Computed values

Mo4S2Se5Te (space group #156), neutral S_Se center (site 2 of 5), relative to the pure elements, supercell of 36 atoms; rev-vdW-DF2; formation energy: -0.53 eV
CsMnTe2 (space group #2), neutral v_Te center (8-fold site), supercell of 32 atoms; DFT-PBEsol (remark: doubtful: the moment doesn't fit the electron count, so bands are partly filled on this k-mesh); calculated E_LUMO − E_HOMO: 0.000 eV
MgScS2 (space group #166), (11-20) face, 9.0 Å thick layer; DFT-r2SCAN; surface energy σ: 1.06 J m-2
Hf3Ti2In (space group Cmmm), (010) surface, 19.8 Å film; DFT-HSE06; N(E) within ~0.2 eV of E_F: 1.028 states/eV per atom